{"compound": "hydroxylated monoclinic ZrO2(-111), with 4.5 bridging OH per nm²", "system": "reaction (O)2Zr(NEtMe)2* + H2O → (O)2Zr(NEtMe)(OH)* + HNEtMe (co-reactant's ligand exchange; following O-H* + Zr(NEtMe)4 → O-Zr(NEtMe)3* + HNEtMe and then O-H* + O-Zr(NEtMe)3* → (O)2Zr(NEtMe)2* + HNEtMe; the grafted Zr is bonded to four O of the surface), 1.33 nm² cell", "method": "ωB97M-V//r²SCAN+rVV10", "remark": "not checked against measurements; the reference surface relaxed to a lower form", "reaction energy from separated reactants to separated products, best site found [eV]": -0.61}
{"compound": "dissociation of adsorbed HI into adsorbed H and I on Ir(111) with 7.8 preadsorbed Cl atoms per nm²", "system": "lateral cell area: 1.03 nm²", "method": "rev-vdW-DF2", "remark": "not checked against measurements; the layer rearranges into a higher form than its reference, and a lower one may exist; the search may have missed a lower arrangement of the layer", "reaction energy with each species adsorbed separately [eV]": -0.79}
{"compound": "LiF(100)", "system": "ligand transfer F* + SiCl2(CH3)2 → Cl* + SiFCl(CH3)2, which hands Cl to a top Li atom (originally bonded to 5 F), A = 1.18 nm² per surface cell", "method": "ωB97M-V//r²SCAN+rVV10", "remark": "not checked against measurements; the product has a lower form", "reaction energy ΔE = E(separated products) − E(separated reactants) [eV]": 1.46, "product desorption energy [eV]": 1.09}
{"compound": "ZrF4(100) in the β phase", "system": "ligand transfer F* + SiFCl3 → Cl* + SiF2Cl2, which hands Cl to a top Zr atom (originally bonded to 6 F), A = 1.54 nm² per surface cell", "method": "rev-vdW-DF2//r²SCAN+rVV10", "remark": "not checked against measurements; the product has a lower form", "reaction energy ΔE = E(separated products) − E(separated reactants) [eV]": 0.13, "product desorption energy [eV]": 0.47}
{"compound": "Si(100)-(2×1):OH,H (1 OH + 1 H per dimer, all OH on one side of the row)", "system": "reaction O-H* + O-InMe2* → (O)2InMe* + CH4 (later ligand exchange; following O-H* + InMe3 → O-InMe2* + CH4; the grafted In is bonded to one O and one OH of the surface), lateral cell size 1.18 nm²", "method": "r²SCAN+rVV10", "remark": "not checked against measurements", "energy of reaction including desorption of the gaseous product [eV]": 0.02, "reaction energy excluding product desorption [eV]": -0.21, "desorption energy of the gas-phase product [eV]": 0.22}
{"compound": "InF3(01-12)", "system": "ligand transfer F* + AlCl(CH3)2 → Cl* + AlF(CH3)2, which hands Cl to a top In atom (originally bonded to 6 F; already with 1 Cl in place of as many F), A = 1.17 nm² per surface cell", "method": "ωB97M-V//r²SCAN+rVV10", "remark": "not checked against measurements; other bonds change too", "reaction energy ΔE = E(separated products) − E(separated reactants) [eV]": -0.22, "energy of reaction from the isolated reactants to the adsorbed products, without desorption [eV]": -2.45, "product desorption energy [eV]": 2.24}
{"compound": "surface reaction Si2H6_ads → SiH3SiH2_ads + H_ads on Mo(321) with 5.4 × 10¹⁴ cm⁻² of preadsorbed Si", "system": "lateral cell area: 1.11 nm²", "method": "rev-vdW-DF2", "remark": "not checked against measurements; an adsorbate has partly split; it may split as it lands; a bond is so stretched that an adsorbate may be little more than its pieces", "reaction energy with each species adsorbed separately [eV]": -0.71}
{"compound": "bond scission in Ta(CH3O)5(NH3)* to give Ta(CH3O)5* and NH3* on the N-terminated ε-TaN(10-11) slab", "method": "RPBE//rev-vdW-DF2", "remark": "this method puts whole depositions too far uphill", "reaction energy with each species adsorbed separately [eV]": -1.47}
{"compound": "a-Al2O3 with 7.2 OH/nm²", "system": "reaction O-H* + TiCl4 → O-TiCl3* + HCl (first ligand exchange), lateral cell area of 1.11 nm²", "method": "HSE06-D3(BJ)//r²SCAN+rVV10", "remark": "not checked against measurements; one patch of a glass that a learned potential made; other bonds change too", "net reaction energy including product desorption, from separated reactants to separated products [eV]": -1.19, "energy of reaction from isolated reactants to adsorbed products, before any product desorbs [eV]": -1.41, "desorption energy of the gaseous product [eV]": 0.23}
{"compound": "the reaction AlH(acac)* → AlH* + acac* on Al-terminated Ni2Al3(10-11)", "system": "acac: acetylacetonate", "method": "r²SCAN+rVV10//rev-vdW-DF2", "remark": "this method puts whole depositions too far uphill", "reaction energy with each species adsorbed separately [eV]": 0.10}
{"compound": "*SiIOCH(CH3)2 → *SiOCH(CH3)2 + *I on the Si/Ti-terminated Ti5Si3(0001) facet", "method": "RPBE//rev-vdW-DF2", "remark": "not checked against measurements; the program warned about an electronic state", "reaction energy with each species adsorbed separately [eV]": -0.73}
{"compound": "CaMgSi2O6 with an amorphous structure", "system": "reaction Mg-O + NH3 → Mg-NH2 + H-O of one molecule with one Mg-O bond, d(Mg–O) = 1.97 Å, bond selected for a low-lying product, attacked Mg 4-fold coordinated by O, leaving O bonded to 1 Si and 2 Mg, angles 112°, 125° to the bond", "method": "rev-vdW-DF2 on r²SCAN+rVV10 geometries", "remark": "the same calculation in r2SCAN+rVV10 missed its lab check on reaction energies; a learned potential made the glass; other bonds change too; the search is unsure in glasses with a metal; the attacked bond doesn't fully break", "ΔE_rxn (vs. free molecule + empty glass, negative = favourable) [eV]": 0.38}
{"compound": "elementary step CpZrCl3* + Al(CH3)2* → CpZrCl2* + Al(CH3)2Cl* on ZrAl3(110) (D0_23, Al-terminated)", "method": "r²SCAN+rVV10//rev-vdW-DF2", "remark": "this method puts whole depositions too far uphill", "reaction energy with each species adsorbed separately [eV]": -0.56}
{"compound": "the reaction SiH3Cl* → SiH2Cl* + H* on Si-terminated PtSi(011) (axes b < a < c) precovered with 17.7 Pt per nm²", "system": "1.58 nm² cell", "method": "rev-vdW-DF2", "remark": "not checked against measurements; an adsorbed state may be short-lived; it may split as it lands", "reaction energy with each species adsorbed separately [eV]": -1.29}
{"compound": "hydroxylated monoclinic-phase HfO2(-111) at 2.3 terminal plus 2.3 bridging OH per nm²", "system": "reaction O-HfCl3* + O → O-HfOCl2* + Cl (ligand's substitution by a radical; following O-H* + HfCl4 → O-HfCl3* + HCl; the grafted Hf is bonded to two O and one OH of the surface), lateral cell size 1.31 nm²", "method": "HSE06-D3(BJ)//r²SCAN+rVV10", "remark": "not checked against measurements", "reaction energy after byproduct desorption, relative to the separated reactants [eV]": -0.15}
{"compound": "amorphous HfSiO4", "system": "reaction Hf-O + CH3OH → Hf-OCH3 + H-O of one molecule with one Hf-O bond, at one 2.02 Å bond picked as typical, with the attacked Hf bonded to 6 O, and the leaving O to 3 Hf at angles of 113° and 147° to the bond", "method": "PBE0-D3(BJ) on r²SCAN+rVV10 geometries", "remark": "the same calculation in r2SCAN+rVV10 missed its lab check on reaction energies; a learned potential made the glass; other bonds change too; the search is unsure in glasses with a metal; the attacked bond doesn't fully break", "ΔE_rxn (vs. free molecule + empty glass, negative = favourable) [eV]": 0.52}